First-principles data

Ge2SiTa3V3 (space group P-62m); PBEsol+SOC (remark: doubtful: it includes the strain energy of another functional's geometry); energy of mixing from TaVGe and TaVSi in the P-62m structure -11.89 meV/atom